First-principles data

With r2SCAN+U+rVV10, we obtain for Mn₂Rb₇I₁₁ in #1 an incompressibility of 11 GPa.
Calculations on CoNa₂O₃ in #36 with r2SCAN+U yield an incompressibility of 56 GPa.
Calculations on Ni4Pt3 in R-3m with r²SCAN yield an incompressibility of 225 GPa.
Calculations on Cu₂PdLa in #63 with r2SCAN+rVV10 yield an incompressibility of 98 GPa.
Calculations on Mn₂VTi₃C in #123 with r²SCAN yield an incompressibility of 114 GPa.
Calculations on Sb₄Te₂S in #166 with r2SCAN+rVV10 yield an incompressibility of 31 GPa.
With r²SCAN, we obtain for VThB₄ in #65 an incompressibility of 210 GPa.
With r2SCAN+U, we obtain for MnNiCs₂O₄ in #3 an incompressibility of 57 GPa.